Formula, Space group, Case, Theory, Result, observed
ScN, "Fm3̄m, cubic", uniaxial [111] strain of -1%, PBEsol, DOS within ~0.2 eV of EF 0.032 states/eV per atom; strain energy 1.528 meV/atom; axial stress under uniaxial loading (tensile positive) -4.021 GPa, -
glaserite K₁.₅Na₀.₅SO₄, -, at p = 10 GPa, PBE, calculated direct band gap 6.737 eV, -
zinc-blende GaSb, F-43m, +2% biaxial strain in the (001) plane, PBEsol, ρ_calc 5.455 g cm⁻³; mean NN distance 2.666 angstrom; minimum first-shell distance around Ga 2.666 angstrom; longest Ga–neighbour distance in the first coordination sphere 2.666 angstrom; εzz (z normal to the (001) plane) -1.858 %, unstrained GaSb (F-43m): density = 5.6 g/cm³ (solid at its melting point)
B2 CoSi, -, -, PBE, net magnetization 0.4 μB/atom, -
GeSe, -, "two-dimensional structure, uniaxially strained by +2.25% along a shortest lattice vector, transverse dimensions unchanged", PBEsol, strain energy 3.226 meV/atom; 2D uniaxial stress σ (positive in tension) 1.204 N/m, -
tetragonal CsO2, I4/mmm, +2% biaxial strain in the (001) plane, SevenNet-l3i5 (machine-learned potential), strain energy 2.464 meV/atom; ⟨σ∥⟩ (tension positive) 0.757 GPa, -
Ti₄C₃N, "R3̄m, rhombohedral", -, LAK, DOS within ~0.2 eV of EF 0.189 states/eV per atom, -
ordered W₀.₅Mo₀.₅O₃, -, two-dimensional structure, PBE, calculated VBM–CBM gap 1.3 eV, -
Pt₂Au, "P3̄m1, trigonal", -, PBEsol, frequency of the lowest Γ-point optical mode (negative values denote imaginary frequencies) 62.90 cm-1, -
orthorhombic Ni₂Ge, -, "(100) plane strained biaxially by +1%, remaining dimensions unchanged", PBE, DOS within ~0.4 eV of EF 0.513 states/eV per atom; strain energy 2.883 meV/atom; ⟨σ∥⟩ (tension positive) 3.867 GPa, -
ordered Hf₀.₇₅Ti₀.₂₅N, "R3̄m, rhombohedral", -, PBEsol, cell parameter a 3.136 angstrom; cell parameter along the c axis 30.58 angstrom; ρ_calc 12.23 g cm⁻³; mean NN distance 2.206 angstrom; minimum first-shell distance around Ti 2.170 angstrom; longest Ti–neighbour distance in the first coordination sphere 2.170 angstrom, -
GdYN₂, "P6̄m2, hexagonal", -, PET-OMat-S (machine-learned potential), E_form -1.6 eV/atom, -
ordered Mg₀.₂₅Zn₀.₇₅O, "Amm2, orthorhombic", uniaxial [001] strain of +2.25%, rigid-ion Morse (force field), strain energy 2.106 meV/atom; axial stress under uniaxial loading (tensile positive) 2.504 GPa, -
YInF₆, "P4/mmm, tetragonal", -, r2SCAN, cell parameter a 4.255 angstrom; cell parameter along the c axis 8.470 angstrom; ρ_calc 3.440 g cm⁻³; mean NN distance 2.099 angstrom; minimum first-shell distance around In 2.051 angstrom; longest In–neighbour distance in the first coordination sphere 2.128 angstrom, -
AgBr, F-43m, +0.5% biaxial strain in the (001) plane, PBEsol+D3(BJ), reciprocal of the direction-averaged inverse hole effective mass 0.434 m_e; strain energy -0.025 meV/atom; ⟨σ∥⟩ (tension positive) 0.018 GPa, "unstrained AgBr (Fm-3m): hole mass = 1.71 m_e (single crystal, polaron mass; one of two values from band anisotropy, cyclotron resonance)"
Sm₂Fe₁₅Co₂, "Cm, monoclinic", -, PBE, cell parameter a 9.672 angstrom; b-axis length 8.515 angstrom; cell parameter along the c axis 6.411 angstrom; angle β between the conventional lattice vectors a and c 100.3 deg, -